Computed values

Fe₅Sb₂As₂ [Imm2] / r²SCAN / mean distance from As to its 7 nearest neighbours 2.603 Å